## MnFe2Si3 (space group No. 65)
PET-OMat-S (machine-learned potential) results
lowest ω_opt(Γ) (< 0 if imaginary): 177.8 cm^-1

## VTa8 (space group I4/mmm)
PET-OMAD-S (machine-learned potential) results
lowest ω_opt(Γ) (< 0 if imaginary): 59.29 cm^-1

## carbon dioxide (space group No. 136), at a pressure of 4 GPa
DFT (LDA) results
lowest ω_opt(Γ) (< 0 if imaginary): 163.0 cm^-1

## ScAgS2 (space group No. 156)
DFT (PBEsol) results
lowest ω_opt(Γ) (< 0 if imaginary): 60.39 cm^-1
orientationally averaged electronic relative permittivity ε_r,∞: 8.920
long-wavelength index of refraction (isotropic average): 2.987

## Ti5TaSb2 (space group No. 115)
MACE-MPA-0 (machine-learned potential) results
lowest ω_opt(Γ) (< 0 if imaginary): 91.93 cm^-1

## Co2Ga3 (space group No. 116)
SevenNet-0 (machine-learned potential) results
lowest ω_opt(Γ) (< 0 if imaginary): -42.32 cm^-1

## Y2Sc2BiS3 (space group No. 65)
PET-MAD-S 1.6 (machine-learned potential) results
lowest ω_opt(Γ) (< 0 if imaginary): 65.26 cm^-1

## Sc2HfIn (space group P4/mmm)
PET-OMat-S (machine-learned potential) results
lowest ω_opt(Γ) (< 0 if imaginary): 91.78 cm^-1

## γ-titanium aluminide (space group No. 123)
PET-OMat-S (machine-learned potential) results
lowest ω_opt(Γ) (< 0 if imaginary): 266.4 cm^-1

## TiSn3S7Se (space group No. 160)
PET-MAD-S 1.6 (machine-learned potential) results
lowest ω_opt(Γ) (< 0 if imaginary): 58.31 cm^-1

## Cu2CdSe4 (space group I41/a)
SevenNet-l3i5 (machine-learned potential) results
remark: doubtful: it relaxed to a cell whose proportions differ from the given one's by over 8%
lowest ω_opt(Γ) (< 0 if imaginary): -42.09 cm^-1

## HfTiNi2Si2 (space group No. 160)
MACE-MPA-0+D3(BJ) (machine-learned potential) results
lowest ω_opt(Γ) (< 0 if imaginary): 122.6 cm^-1